Calculated properties

crystal	space group	system	functional	average outward breathing displacement of the defect's nearest neighbours [angstrom]	maximum host-atom displacement [angstrom]
Pd8AgZn2	C2/m, No. 12	Vac_Pd⁰ center (site 2 of 4), 33-atom cell	DFT (r2SCAN)	-0.053	0.153
Cs4RbCuSb2	R-3m, No. 166	Vac_Sb⁰ center, 32-atom cell	DFT (r2SCAN)	-0.147	0.894
Cd4HgZnTe6	Cm, No. 8	Zn_Te⁰ center (site 5 of 6), 36-atom cell	hybrid DFT (HSE06)	-0.032	1.161
CdHgSe2	P3m1, No. 156	Vac_Hg⁰ center (site 2 of 3), 36-atom cell	DFT (r2SCAN)	-0.188	0.200
Sr2CdAs2	Cmc2_1, No. 36	Vac_Cd⁰ center, 30-atom cell	DFT (r2SCAN)	0.067	0.297
AuAsTe	Pca21	neutral Te vacancy, 24-atom cell	r2SCAN+D3(BJ)	-0.096	0.397
TiNb3C2N2	I4/mmm, No. 139	Vac_Nb⁰ center (next to 4 C and 2 N), 32-atom cell	DFT (r2SCAN)	0.021	0.131
MgSn3Zn2O6	Cm	neutral Mg-on-Zn antisite (site 1 of 2), 24-atom cell	r2SCAN+D3(BJ)	0.024	0.064
Cu5Si	P-62m	neutral Cu vacancy (next to 10 Cu and 2 Si), 36-atom cell	DFT (r2SCAN)	-0.029	0.114
HgZnSeTe	P1, No. 1	Vac_Se⁰ center (next to 2 Hg and 2 Zn), 32-atom cell	DFT (r2SCAN)	-0.110	0.930
HfNbTi2O8	Immm, No. 71	Vac_O⁰ center (next to 1 Nb and 2 Ti), 36-atom cell	DFT (r2SCAN)	-0.095	0.437
HfZr2S6	P-3m1, No. 164	Vac_S⁰ center (next to 3 Hf, 3 S and 1 Zr), 36-atom cell	DFT (r2SCAN)	-0.178	0.695
cubic Laves phase ScCo2	-	Sc_Co⁰ center, 24-atom cell	DFT (r2SCAN)	0.080	0.102
CaAu2GaGe	P4/nmm, No. 129	Au_Ge⁰ center, 30-atom cell	DFT (r2SCAN)	0.148	0.267
Mg4Bi3	I-43d	neutral Bi-on-Mg antisite, 28-atom cell	DFT (r2SCAN)	0.084	0.167
NiCuAl4	P-3m1	neutral Al vacancy (12-fold site), 24-atom cell	DFT (r2SCAN)	-0.009	0.038